Q: What does GGA-PBEsol give for Mg3Zn3Al4N8 in C2 (+1.5% uniaxial strain along [010])?
A: The computed E_gap is 1.85 eV.

Q: What does PBE0@PBE give for ZrSnS4 in I-4?
A: The computed E_gap is 3.16 eV.

Q: What does r²SCAN give for InGaPAs in Pm (+1.5% biaxial strain in the (100) plane)?
A: The computed E_gap is 0.55 eV.

Task: estimate the HSE06@PBE result for ferroelectric LiTaO3 in R3c.
Answer: computed E_gap 5.59 eV
In experiments on it, the band gap is 4.7 eV.

Task: estimate the WC result for tetragonal Ba2TiSnO6 in P4/mmm.
Answer: computed E_gap 1.63 eV

Q: What does MS2 give for rhombohedral Sb in R-3m (P21/m before relaxation)?
A: The computed E_gap is 0.00 eV.
Experimentally, Sb (amorphous) has a band gap of 0.1 eV.

Task: estimate the AM05 result for rhombohedral ordered Hf0.25Zr0.75N in R-3m (-0.75% [0001] uniaxial strain).
Answer: computed E_gap 0.00 eV

Q: What does HSE give for tetragonal ordered Ge0.5Si0.5S2 in I-4 (+1.2% [110] uniaxial strain)?
A: The computed E_gap is 3.57 eV.